DFT results

Hf3Cu (P4/mmm), (110) surface, 11.0 Å film | DFT-PBEsol | work function Φ 4.0 eV
La3AuGa3Ge2(10-10) surface (P-62m, hexagonal), t_film = 18.9 Å | DFT-PBEsol | work function Φ 2.6 eV
InSbSe3, neutral Sb vacancy in a sheet, 20-atom cell | DFT-HSE06 (remark: doubtful) | work function Φ 6.0 eV
MnPt3Cu(110) surface (Cmcm, orthorhombic), t_film = 7.6 Å | r2SCAN+rVV10 (remark: not the ground state) | work function Φ 5.0 eV
BaLaNi2As2(11-20) surface (P-3m1, trigonal), t_film = 4.1 Å | HSEsol | work function Φ 3.5 eV
Fr2NbBr6(110) surface (Fm-3m, cubic), t_film = 11.4 Å | DFT-HSE06 | work function Φ 4.4 eV
cobalt aluminide(11-20) surface (P3m1, trigonal), t_film = 8.0 Å | r2SCAN+rVV10 | work function Φ 4.2 eV
Ba3Au2Ge4, (001) film, about 9 Å thick (on the ordered crystal's own axes), with La for the outermost Ba | DFT-HSE06 | work function Φ 3.9 eV
SrRh2SiAs(100) surface (I4mm, tetragonal), t_film = 4.1 Å | MS-B86bl | work function Φ 3.8 eV
Pd6NiAl2, thin (001)-oriented layer, ~12 Å slab cut parallel to {110} of the tetragonal parent structure, with In occupying the outermost Al sites | vdW-DF-cx | work function Φ 4.5 eV
CuInGa3(010) surface (P21/m, monoclinic), t_film = 5.8 Å | r2SCAN+SOC | work function Φ 4.5 eV
TaWMoSi6 (I4mm), (110) surface, 9.1 Å film | r2SCAN+SOC | work function Φ 4.2 eV